Calculated properties

Crystal  Case  Functional  Remark  one third of the trace of the 69Ga hyperfine tensor A, atom with the most spin, charge state 0 [MHz]
near-interfacial H_i defect in an a-Al2O3/a-InGa3Zn2O8 stack  0.6 Å from interface 1 in a-Al2O3, bonded to 1 O for q = +1 and to 2 O for q = -1  hybrid DFT (HSE06)  one site in one model; the H stays a proton, with its electrons on the stack's own atoms; this method missed its lab check  1608.3
N3≡Ga• dangling bond near the Si3N4/GaN polar-face interfaces  0.6 Å from the Si3N4/Ga-face GaN(0001) interface (interface 1), on the GaN side  hybrid DFT (HSE06)  one site in one model; this method missed its lab check  2359.8